Calculated properties

1. CaSn(CO3)2 in P21/c: r2SCAN+rVV10 E_f -2.0 eV atom⁻¹
2. TaNbO₄ in I4₁md: DFT-HSE06 calculated lowest direct bandgap 1.41 eV
3. Hf₃In₂Ga in Pbcm: DFT-r2SCAN cell volume per atom 21 Å³/atom
4. Gd₃InO₆ in R3̄: DFT-r2SCAN cell volume per atom 15 Å³/atom